First-principles data

Task: estimate the r2SCAN result for the (1 3 0) alpha′-Ga2S3 surface in Cc.
Answer: surface energy γ 0.55 J/m²

Q: What does r2SCAN give for PtGe2O6 in P42/mnm?
A: The bulk modulus B0 is 258 GPa.

Q: What does r²SCAN+D4 give for LaBr2 in P-3m1?
A: The exfoliation energy per unit area is 9.9 meV/Å².

Q: What does r2SCAN give for SrLaCo2N2 in P42/nnm?
A: The largest site-resolved magnetic moment is 1.21 Bohr magnetons, the spontaneous magnetization is 0.00 T, the abs((N_↑ − N_↓)/(N_↑ + N_↓)) at EF is 0.00 % and the FM stabilisation energy against the most favourable competing order is -47 meV per magnetic atom.

Q: What does r²SCAN+rVV10 give for the (01-12) Na3ScF6 surface in R-3?
A: The IP is 7.97 eV.

Task: estimate the r2SCAN result for Pd2S in P-3m1.
Answer: bulk modulus B0 142 GPa

Q: What does r2SCAN give for GaVO4 in I-43d?
A: The shear elastic modulus is 9 GPa and the Young's modulus of elasticity is 26 GPa.

Task: estimate the r2SCAN result for Ba2Gd2Co6Si6I in I4/mmm.
Answer: heat of formation -0.74 eV/atom

Q: What does r2SCAN give for Sc6ReN8 in Fm-3m?
A: The shear elastic modulus is 145 GPa and the Young's modulus of elasticity is 350 GPa.

Task: estimate the HSE06 result for Ba3MoN4 in Pbca.
Answer: computed Eg (direct) 2.80 eV

Q: What does r2SCAN give for the (1 -1 0) Mg11InSe8S4 surface in P1?
A: The surface energy γ is 0.51 J/m².

Task: estimate the r2SCAN result for TiPt2Cd in P4/mmm.
Answer: volume per atom 16.2 Å³ per atom